According to r2SCAN, the (001) facet of Ti6Co5Cu (Immm) (6.3 Å film) (remark: doubtful) has a D(E) averaged from about 0.2 eV below to about 0.2 eV above EF of 0.655 states/eV per atom, a spin polarization near the Fermi level of 11.92 % and a max. atomic spin moment ms of 1.371 Bohr magnetons.
At the r2SCAN-L level, tin arsenide (SnAs) (P63/mmc) shows a D(E) averaged from about 0.2 eV below to about 0.2 eV above EF of 0.250 states/eV per atom and an avg. Fermi velocity vF of 10.16 10⁵ m/s.
According to HSE06, the (110) facet of PdAgZn2 (P4/mmm) (4.0 Å film) (remark: doubtful) has a D(E) averaged from about 0.2 eV below to about 0.2 eV above EF of 0.302 states/eV per atom.
According to LDA, CoPt2Cu (P4/mmm) has a D(E) averaged from about 0.2 eV below to about 0.2 eV above EF of 0.799 states/eV per atom, an avg. Fermi velocity vF of 4.028 10⁵ m/s, a spin polarization near the Fermi level of -40.45 % and a max. atomic spin moment ms of 1.880 Bohr magnetons.
According to LDA, the (001) facet of Sc3SeS2 (Immm) (16.7 Å film) has a D(E) averaged from about 0.2 eV below to about 0.2 eV above EF of 0.672 states/eV per atom.
According to PBEsol, the (100) surface of Au3Ag2In (Pmmn) (4.8 Å film) (remark: doubtful) has a D(E) averaged from about 0.2 eV below to about 0.2 eV above EF of 0.421 states/eV per atom.
According to HSE03, the (10-10) facet of Ta2Fe3Co (P63/mmc) (12.2 Å film) has a D(E) averaged from about 0.2 eV below to about 0.2 eV above EF of 0.628 states/eV per atom, a spin polarization near the Fermi level of 16.14 % and a max. atomic spin moment ms of 3.342 Bohr magnetons.
At the N12 level, the (001) facet of Ti3Nb2C4 (C2/m) (13.1 Å film) shows a D(E) averaged from about 0.2 eV below to about 0.2 eV above EF of 0.565 states/eV per atom.
According to vdW-DF-C09, the (100) facet of ZrMnPt2 (I-4m2) (5.9 Å film) has a D(E) averaged from about 0.2 eV below to about 0.2 eV above EF of 0.948 states/eV per atom, a spin polarization near the Fermi level of -11.06 % and a max. atomic spin moment ms of 3.903 Bohr magnetons.
According to HSE06, the (110) facet of Ta2CN (Cmc21) (4.1 Å film) has a D(E) averaged from about 0.2 eV below to about 0.2 eV above EF of 0.478 states/eV per atom.
At the PBEsol level, the (11-20) facet of BaCuZn2 (R-3m) (8.5 Å film) shows a D(E) averaged from about 0.2 eV below to about 0.2 eV above EF of 0.735 states/eV per atom.
According to r2SCAN+SOC, Rh6Al2B (Fm-3m) has a D(E) averaged from about 0.2 eV below to about 0.2 eV above EF of 0.663 states/eV per atom.
At the LDA (VWN) level, the (110) facet of Ta2MoGa (P4/mmm) (9.4 Å film) shows a D(E) averaged from about 0.2 eV below to about 0.2 eV above EF of 0.751 states/eV per atom.
At the HSE06 level, the (001) surface of Sc4TiO4Se4 (C2/m) (16.2 Å film) shows a D(E) averaged from about 0.2 eV below to about 0.2 eV above EF of 0.081 states/eV per atom.
According to rMS-RPBEl, the (010) facet of Ta5Pt (Cmmm) (13.5 Å film) has a D(E) averaged from about 0.2 eV below to about 0.2 eV above EF of 1.000 states/eV per atom.
According to r2SCAN+rVV10, the (10-10) facet of Ca6NiAs2 (P-62m) (6.8 Å film) has a D(E) averaged from about 0.2 eV below to about 0.2 eV above EF of 0.631 states/eV per atom.
According to HSEsol, the (001) surface of Y5AuTe4 (I4/m) (9.1 Å film) has a D(E) averaged from about 0.2 eV below to about 0.2 eV above EF of 0.493 states/eV per atom.
According to PBEsol, the (101) facet of BaRuP (P4/nmm) (7.4 Å film) has a D(E) averaged from about 0.2 eV below to about 0.2 eV above EF of 0.530 states/eV per atom.
According to PBEsol, the (10-10) facet of Ti3MoAl2 (P-3m1) (7.7 Å film) has a D(E) averaged from about 0.2 eV below to about 0.2 eV above EF of 0.963 states/eV per atom.
At the r2SCAN+D3(BJ) level, Ni2PTe2 (P63/mmc) shows a D(E) averaged from about 0.2 eV below to about 0.2 eV above EF of 0.508 states/eV per atom.
At the r2SCAN level, a (001) slab of MgPd2As (about 8 Å thick (on the ordered crystal's own axes)) shows a D(E) averaged from about 0.2 eV below to about 0.2 eV above EF of 0.446 states/eV per atom.
At the rVV10 level, a 2D slab of TaMo4Se10 (P1) (1 layer) shows a D(E) averaged from about 0.2 eV below to about 0.2 eV above EF of 0.469 states/eV per atom.
At the PBEsol level, the (100) facet of SmZn2Al2 (I4/mmm) (6.2 Å film) (remark: not the ground state) shows a D(E) averaged from about 0.2 eV below to about 0.2 eV above EF of 2.502 states/eV per atom, a spin polarization near the Fermi level of 80.48 % and a max. atomic spin moment ms of 5.735 Bohr magnetons.
According to TM, the (10-10) surface of NiAuSn6 (R-3) (3.7 Å film) (remark: doubtful) has a D(E) averaged from about 0.2 eV below to about 0.2 eV above EF of 0.400 states/eV per atom.